amorphous InZnO_x (In/Zn = 1/2), In atom (neighbours O at 2.11, 2.15, 2.21 and 2.32 Å; H at 1.80 Å; nearest metal Zn at 3.01 Å; 1.8 Å from the defect) at an O vacancy holding two H (charge 0; as two H on metals; the missing O was bonded to 1 In and 3 Zn; nearest metals Zn at 1.9 Å, Zn at 2.0 Å, In at 2.1 Å, Zn at 2.7 Å and Zn at 2.9 Å) / HSE06 ΔSCF on r2SCAN geometries (remark: not checked against measurements; a learned potential made the glass) / core-level In 3d binding-energy shift (relative to its element's mean in the defect-free film) 0.16 eV